Calculated properties

crystal	symmetry	case	theory	remark	result
strontium zirconate	Pnma, No. 62	Cl at the O position (Cl(O)), site 4c at 0.48 0.25 0.57, in the growth that favours it most	r2SCAN with HSE06 band edges	further charges may be stable	formation energy with Fermi level in mid gap 0.49 eV
YAgSe2	P212121, No. 19	Mg at the Y position (Mg(Y))	hybrid DFT (HSE06)	-	transition level above valence band (0/-1) 0.03 eV; transition level below conduction band (0/-1) 2.03 eV
K2PtTe2	Immm	(010) surface, ending in Te over K2Pt, from the bulk band edges	hybrid DFT (HSE06)	-	electron affinity 3.72 eV
Ti2V2GeSi	P4mm, No. 99	(101) facet, outermost layer V, subsurface Ge and, on the other side, outermost layer Ti, subsurface Ti and V	DFT (r2SCAN)	-	mean surface energy 2.77 J/m²; mean tensile surface stress averaged over directions 1.5 N/m
cubic yttrium oxide	Ia-3, No. 206	complex of Ge at the Y position and Si at the Y position (Ge(Y)–Si(Y))	hybrid DFT (HSE06)	the host may rearrange around Ge_Y–Si_Y(+4)	transition level above valence band (+4/+3) 0.22 eV; transition level below conduction band (+4/+3) 5.43 eV
ordered SrSe0.25S0.75	C2/m, No. 12	Se vacancy defect (Vac(Se))	r2SCAN+rVV10 with HSE06 band edges	further charges may be stable	zero phonon line (electron capture at charge +2) 1.79 eV; relaxation energy (electron capture at charge +2) 0.51 eV; mean phonon energy (electron capture at charge +2) 22 meV; lower bound on the Huang Rhys factor (electron capture at charge +2) 23.4; classical barrier to nonradiative capture (electron capture at charge +2) 0.81 eV; emission peak if radiative (electron capture at charge +2) 1.28 eV
MgVO3	Cmcm, No. 63	(111) facet, outermost layer O, subsurface O and MgV, from the bulk band edges	DFT (r2SCAN)	-	ionization energy 4.55 eV
ZnB3O4(OH)3	P21/c	(010) surface, ending in B over OH, from the bulk band edges	hybrid DFT (HSE06)	-	ionization energy 8.18 eV
MoRu3	P-6m2, No. 187	Sc as a dilute alloying solute	DFT (r2SCAN)	it replaces Ru	heat of solution at saturation 0.64 eV; change of volume 5.0 Å³ per solute atom
ordered Ba0.5Ca0.5Te2	P4/nbm, No. 125	interstitial H atom (H(i))	hybrid DFT (HSE06)	-	transition level above valence band (+1/-1) 0.19 eV; transition level below conduction band (+1/-1) 0.66 eV
MgO	-	B migration by the interstitial mechanism, rock-salt, charge +3	RPA+ on r2SCAN's orbitals	this method missed its lab check	migration barrier (in all three dimensions) 2.60 eV
NH4V(NH3)O(PO4)	P21, No. 4	(100) facet, outermost layer H, subsurface H and H	r2SCAN+U+rVV10	-	outer atoms move out from slab middle (H) 0.03 Å
HfGeSe4	Cmc21, No. 36	-	r2SCAN+rVV10	-	exfoliation energy 21.6 meV/Å²; exfoliation energy 69 meV/atom; layer ionisation energy 5.34 eV
PtGaTaO6	P42nm, No. 102	(100) facet, outermost layer 3 O, subsurface PtGaTa	DFT (r2SCAN)	-	surface energy 1.59 J/m²
Zn2AsPO7	Cm, No. 8	(010) facet, outermost layer Zn, subsurface O, from the bulk band edges	hybrid DFT (HSE06)	-	electron affinity 3.18 eV
BaGe2As2	P42mc, No. 105	As vacancy defect (Vac(As)), in the growth that favours it most	r2SCAN+rVV10 with HSE06 band edges	-	formation energy with Fermi level at valence band top (charge +1) 1.42 eV; formation energy with Fermi level at valence band top (charge 0) 1.47 eV; formation energy with Fermi level at valence band top (charge -1) 1.67 eV
BaAg2SnSeS3	P1, No. 1	N at the S position (N(S)), site 1a at 0.17 0.06 0.51, in the growth that favours it most	r2SCAN+rVV10 with HSE06 band edges	-	formation energy with Fermi level at valence band top (charge 0) 3.59 eV; formation energy with Fermi level at valence band top (charge -1) 3.64 eV
Zr3GeO8	I-42m	Cl on O's site, site 8i at 0.21 0.21 0.41	r2SCAN with HSE06 band edges	further charges may be stable	emission width at 300 K (hole capture at charge 0) 0.57 eV
Ta2Pt3Se8	Pbam	interstitial Pt	r2SCAN with HSE06 band edges	-	zero phonon line (electron capture at charge +1) 0.66 eV; relaxation energy (electron capture at charge +1) 0.10 eV; emission peak if radiative (electron capture at charge +1) 0.57 eV; emission width at 300 K (electron capture at charge +1) 0.17 eV
alpha-SnO	P4/nmm	K on Sn's site next to a vacancy of Sn	hybrid DFT (HSE06)	shallow levels aren't counted	only stable charge -3 e
SrSnP	P4/nmm, No. 129	(100) facet, outermost layer SrSnP, subsurface SrSnP	r2SCAN+rVV10	-	outer atoms move out from slab middle (Sr) -0.16 Å; outer atoms move out from slab middle (Sn) -0.14 Å; outer atoms move out from slab middle (P) 0.00 Å
ZnAlSbTe	R3m, No. 160	Zn vacancy defect (Vac(Zn)), in the growth that favours it most	r2SCAN+rVV10 with HSE06 band edges	further charges may be stable	formation energy with Fermi level in mid gap 0.55 eV
CsAgCl2	Cmcm, No. 63	Cs vacancy defect (Vac(Cs)), in the growth that favours it most	r2SCAN+rVV10 with HSE06 band edges	further charges may be stable	formation energy with Fermi level in mid gap -0.07 eV
MgCdTeSe	R3m, No. 160	Co at the Mg position (Co(Mg))	hybrid DFT (HSE06)	-	transition level above valence band (0/-1) 1.69 eV; transition level below conduction band (0/-1) 0.14 eV